HSE06-D3(BJ)//r²SCAN+rVV10 with a CCSD(T) cluster correction gives the etch step (*N)2SiF2 + HCl(g) → (*N)SiClF2 + *NH (HCl breaking the Si-N back bond; once the site has reacted with 1 HF; the site also has a dative bond to *NH2) on (0001) face of beta-Si₃N₄ bearing 6.0 fluorine atoms and 6.0 NH groups per square nanometer (1.50 nm² cell) (remark: not checked against measurements) an energy change on adsorption of the intact reactant (negative if bound) of -0.31 eV.

rev-vdW-DF2//r²SCAN+rVV10 gives clean GaN(101̄0) with adsorbed SiH₂I₂ (coverage 1.01 per nm², reacted: split into SiH2I (on Ga and N) and I (on Ga), 1 I-Si bond opened) (remark: not checked against measurements; other products may be lower) an energy change on reactive adsorption of the gas-phase molecule (negative if exothermic) of -3.24 eV.

DFT-HSE06 predicts that a vacant N site near the interface of SiO₂ on both polar faces of Al₀.₂₅Ga₀.₇₅N (3.9 Å into the Al0.25Ga0.75N from interface 1, the metal face, (0001), of Al0.25Ga0.75N against SiO2, total charge +1, reaction: the N vacancy + H2 → 2 H on its cations) (remark: one path at one site in one model; the H2 is bound to the site; an end point may not be fully relaxed; the climb out of an intermediate well exceeds this barrier; more than one step, with one saddle converged; not checked against measurements) has a ΔE‡ (forward) of 0.03 eV.

ωB97X-D3(BJ) predicts that the ligand-exchange reaction B(CH₃)₃(g) + SiH₃N(CH₃)₂(g) → B(CH₃)₂(N(CH₃)₂)(g) + SiH₃CH₃(g) has an activation entropy at 298 K and 1 bar relative to the separated reactants on the singlet surface of -224.1 J/(mol K) and a vibrational zero-point component of Δ‡H on the singlet PES referenced to the separated reactants of 16.9 kJ mol⁻¹.

DFT-HSE06 gives diffusion of interstitial N in c-boron monoarsenide (path: the lowest for long-range travel, charge +1) (remark: not checked against measurements) an E_m of 1.76 eV, a migration volume ΔV_m = ∂E_m/∂P of -1.6 Å³, a dE_m/dε for in-plane biaxial strain, (001) plane (ε > 0 in tension, min. over orientations) of -59 meV/%, a rate of change of the diffusion barrier with equibiaxial tensile strain in the (001) plane, highest value over orientations of 123 meV/%, a minimum strain derivative of the migration barrier over orientations, uniaxial stress along [110] (tensile strain positive) of -85 meV/% and a maximum strain derivative of the migration barrier over orientations, uniaxial stress along [110] (tensile strain positive) of 72 meV/%.

DFT-r2SCAN predicts that an O atom (bonded to 3 In and 1 Zn; 2.77 Å from the defect) at an O vacancy (charge +2; the missing O was bonded to 1 In and 2 Zn; nearest metals Zn at 2.0 Å, In at 2.2 Å, Zn at 2.4 Å, Ga at 2.7 Å and Ga at 2.7 Å) in InGaZnO₄ (amorphous) (remark: such values missed their lab check; a learned potential made the glass) has a ¹⁷O quadrupolar coupling constant C_Q of 3.84 MHz and an asymmetry η_Q of the quadrupole coupling tensor of 0.78.

DFT-r2SCAN predicts that a C atom (bonded to 5 Ti at 2.00 to 2.17 Å; 2.1 Å from the defect's centre; 2.0 Å into the electrode from the electrode's outer plane) at a Ti vacancy (4.1 Å into the electrode from the electrode's outer plane) in a stack of Ti₃AlC(001)/m-HfO₂(001)/Ti₃AlC(001) stack (remark: one small model of the interface; the stack's own moments are left out) has a ground-state net Bader charge on the carbon atom of -2.02 e.

transition-state theory on r²SCAN+rVV10 predicts that the reaction CH3* + H* → CH4(g) (recombinative desorption) at the two atoms of one dimer (Ge-CH3 and Sn-H) on otherwise Cl-covered Ge(001)-2×1 (2.56 nm² cell) (remark: this method missed its lab check on barriers; the surface rearranged as it relaxed) has a log k (base 10, s⁻¹), 300 °C of -3.3, a log k (base 10, s⁻¹), 400 °C of -0.9 and a log k (base 10, s⁻¹), 500 °C of 1.0.

DFT-r2SCAN gives an O atom (bonded to 3 In; 2.26 Å from the defect) at an O vacancy holding two H (charge +2; as one H on metal and a hydroxyl; the missing O was bonded to 2 In and 1 Ga; nearest metals Ga at 1.8 Å, In at 2.0 Å, In at 2.3 Å, In at 3.2 Å and In at 3.5 Å) in amorphous In-Ga-Zn-O (In:Ga:Zn = 10:1:1) (remark: not checked against measurements; a learned potential made the glass; without the cell's charged background, about 0.2 eV higher per unit of positive charge; with the core hole its sign may differ) an initial-state ΔBE(O 1s) vs. the O mean in the defect-free film of -0.03 eV and a ΔE_B(O 1s, initial state) with respect to the same site in the defect-free cell of 0.10 eV.

ωB97X-D3(BJ) gives the reactant complex of the gas-phase ligand exchange MoCp2Cl2 + AlH3 → MoHCpCl2 + AlH2Cp (singlet) a Mo-C bond length (bond that breaks during the reaction) of 2.22 Å, a molybdenum-carbon bond order from Mayer analysis for the bond that the reaction breaks of 2.69, an Al-H bond length (bond that breaks during the reaction) of 1.61 Å, an aluminum-hydrogen bond order from Mayer analysis for the bond that the reaction breaks of 0.90, a d(Mo–H) for the bond formed by the reaction of 3.71 Å and a MBO of the Mo–H bond that forms in the reaction of 0.00.

DFT-r2SCAN gives diffusion of interstitial Ag in dinickel silicide (Ni₂Si) (space group Pnma) (axes b < a < c) a Bader atomic charge of silver in the transition-state configuration of -0.34 e, a local magnetic moment on Ag in the transition state of 0 Bohr magnetons, a relaxation volume at the saddle point of 27.5 Å³, a shortest Ag–Si separation in the transition-state geometry of 2.23 Å and a shortest Ag–Ni separation in the transition-state geometry of 2.29 Å.

DFT-r2SCAN gives an O atom (bonded to 3 In; 3.89 Å from the defect) at an O vacancy with one H 3.1 Å away (charge -1; as H on metal; the missing O was bonded to 1 Ga and 2 Zn; the metals nearest to the vacant site are Zn at 1.6 Å, Ga at 1.6 Å, Zn at 2.2 Å, Zn at 2.6 Å and In at 3.3 Å) in amorphous In-Ga-Zn-O (In:Ga:Zn = 2:1:1) (remark: such values missed their lab check; a learned potential made the glass; the structure isn't a minimum in HSE06; it may ionize in a larger cell; metals trap two of the electrons, and in HSE06 such forms are almost never as stable as charge +1) a ¹⁷O quadrupolar coupling constant C_Q of 5.41 MHz and an asymmetry η_Q of the quadrupole coupling tensor of 0.45.

B3LYP-D4/C-PCM gives the second transition state in the aqueous oxidation of the Si-Si bond of Si(OH)2-Si on an edge of a ten-atom cage cut from silicon and capped with H, as on a (100) face (a cluster model of silicon) by H2O2 with F⁻ (3 further explicit waters, etchant at 1 mol/L, its parts already together, multistep oxidation; at this point: Si-Si breaks) a Si–Si(leaving group) distance of 3.547 Å and an absolute value of the imaginary frequency of 43 cm-1.

DFT-HSE06 predicts that the (Va(O)–Sc(Zr)) defect complex in m-zirconium oxide (charge 0, spin 1/2, on the O site with 3 Zr at a mean 2.09 Å, about C1 symmetry, nucleus: O with 2 Zr at 2.03 to 2.06 Å and 1 Sc at 2.13 Å, 3.62 Å from the atom with the most spin) has a ¹⁷O HFC principal value A_ii (lowest in magnitude) of -6.79 MHz, a ¹⁷O principal hyperfine coupling constant (middle by magnitude) of -6.89 MHz, a ¹⁷O A-tensor eigenvalue of largest magnitude of -13.4 MHz and a core-polarisation term of the isotropic ¹⁷O HFCC of 1.54 MHz.

DFT-HSE06 gives the (Va(Si)–Bi(Si)) defect complex in elemental silicon (Si) (charge +1, spin 1, about Cs symmetry, nucleus: Si with 3 Si at 2.34 to 2.35 Å, with the most spin, mean of 2 alike) (remark: the ground state is unsure) a spin-up minus spin-down electron count in the atom's Voronoi cell of 0.458 electrons, a s-orbital spin population in the atom's PAW sphere of 0.030 electrons and a p-projected spin magnetization within the atom's PAW sphere of 0.153 electrons.

RPBE//rev-vdW-DF2 predicts that the formation of 2 H* from surface-bound H₂ on the (0001) facet of Ru with PF₃ already adsorbed at an areal density of 2.9 nm⁻² (1.02 nm² cell) (remark: not checked against measurements) has a reaction energy with each species adsorbed separately of -0.61 eV.

ωB97M-V/SMD//B3LYP-D4 predicts that aqueous acid attack by H₃O⁺ on cluster-modeled SiGe (Si(GeH₃)₃-GeH₃) with hydrolytic Si-Ge bond rupture (3 further explicit waters, etchant at 1 mol/L, direct path with no adduct) (remark: this method missed its lab check; probably too high, as the hydronium must stay beside the bond) has a free energy of the pre-reaction complex with respect to the isolated reactants at 25 °C of 30.8 kJ mol⁻¹, a Gibbs energy of activation Δ‡G with respect to the separate reactants (Si-O forms as Si-Ge breaks, transfer of 2 H, T = 25 °C) of 189.0 kJ mol⁻¹ and a Gibbs free energy of the product complex relative to the separated reactants at 25 °C of 7.5 kJ mol⁻¹.

optB86b-vdW on r²SCAN geometries gives vacancy-assisted Be migration in zirconium(III) nitride (ZrN) (space group Fm3̄m) (on N's site, paired with a vacancy of N, rich limits set by the pure elements or spontaneous vacancies, ignoring other compounds) (remark: the same calculation in r2SCAN missed its lab check; diffusion in real samples may be far faster) an activation energy of diffusion with equilibrium vacancies, Zr-rich of 3.05 eV and an activation energy of diffusion with equilibrium vacancies, N-rich of 5.87 eV.

DFT-r2SCAN predicts that the V_O + 2F defect close to the HfO₂/Ge(001) interface (0.4 Å into the amorphous HfO2 from interface 1, the upper (001) face of Ge against HfO2) (remark: one site in one model; includes a wider rearrangement of the stack; not checked against measurements) has a binding energy against dissociation into 2 free F atoms (positive = bound), with charge 0 conserved of 10.45 eV, a binding energy against dissociation into 2 free F atoms (positive = bound), with charge -1 conserved of 10.57 eV, a binding energy against dissociation into 2 free F atoms (positive = bound), with charge -2 conserved of 10.42 eV, a binding energy of 2 F atoms with respect to free atoms, positive for bound, Fermi level at the Ge valence-band edge of 10.45 eV, an E_bind (positive = bound) referenced to 2 F atoms in vacuum, E_F = (E_VBM + E_CBM)/2 of Ge of 10.45 eV and a dissociation energy into 2 free F atoms, Fermi level at the CBM of Ge of 10.45 eV.

r²SCAN with semicore states gives a Zn atom (bonded to 4 O at 1.88 to 2.11 Å) in amorphous In-Ga-Zn oxide (In:Ga:Zn = 2:3:1) (defect-free, quenched sample 7) (remark: such values missed their lab check; a learned potential made the glass) a C_Q (e²qQ/h) of ⁶⁷Zn of 25.2 MHz.

harmonic transition-state theory on r²SCAN+rVV10//rev-vdW-DF2 predicts that the reaction Co(EtCp)* → Co(cyclo[C(CHCH3)CHCHCHCH])* + H* on Co/Si-terminated CoSi2(110) (remark: the same calculation in rev-vdW-DF2 missed its lab check on barriers; the surface itself rearranges) has a log10 of the reverse reaction rate per site in s⁻¹ at unit coverages and 300 °C of 6.8.

DFT-HSE06 predicts that Os(Al) in aluminium nitride (AlN) (net spin 0 μB at charge +1 and 1 μB at charge 0) (remark: such values missed their lab check) has a spectral width of the emission at T = 0 K (e⁻ capture, initial q = +1) of 0.50 eV and an emission linewidth at 0 K for hole capture by the 0 charge state of 0.52 eV.

optB88-vdW//rev-vdW-DF2 gives RhCl(PF₃)₂* dissociation into RhCl(PF₃)* and PF₃* on Rh(211) with 7.9 preadsorbed NH per nm² (1.78 nm² cell) (remark: the same calculation in rev-vdW-DF2 missed its lab check on clean surfaces' barriers; an adsorbed state may be short-lived; it may split as it lands; the saddle has no imaginary mode on a rigid slab) an activation energy (E_a) relative to the adsorbed reactant state of 0.11 eV.

RPBE//rev-vdW-DF2 predicts that surface decomposition of NiCl₂* to NiCl* + Cl* on the Al termination of NiAl(100) (remark: this method puts whole depositions too far uphill) has a reaction energy with each species adsorbed separately of -0.20 eV.